Calculated properties

Within rev-vdW-DF2 on r2SCAN+rVV10 geometries, the reaction Ga-O + H2 → Ga-H + H-O of one molecule with one Ga-O bond in amorphous InGaZnO₄ network (one reaction site chosen for a low transition state: 1.89 Å bond, attacked Ga 5-fold coordinated by O, leaving O linked to 2 Ga and 1 Zn, making angles of 96° and 149° with the bond) (remark: not checked against measurements; a learned potential made the glass; other bonds change too; the search is unsure in glasses with a metal) is found to have a pre-reactive complex energy relative to the separated reactants (free molecule and empty glass) of 1.01 eV.
Within transition-state theory on optB88-vdW//r2SCAN+rVV10, (1,3-cyclohexadiene)(p-cymene)ruthenium adsorbed on a full inhibitor layer of (dimethylamino)trimethylsilane (bound by SiMe3(NMe2) + H* → SiC3H9* + C2H7N; 0.7 per nm²) on methylated amorphous SiO₂ with 2.8 Si-CH₃/nm² and 1.4 OH/nm² (model of SiOCH) (surface cell area 1.45 nm²) (remark: not checked against measurements; one patch of a glass that a learned potential made; the slab may have a lower form; with estimated vibrations) is found to have an Arrhenius E_a for molecular desorption at 250 °C of 1.00 eV, a log10 of the first-order rate constant for molecular desorption in s⁻¹ at 150 °C of 6.9, a log10 of the first-order rate constant for molecular desorption in s⁻¹ at 250 °C of 9.3 and a log10 of the first-order rate constant for molecular desorption in s⁻¹ at 350 °C of 10.8.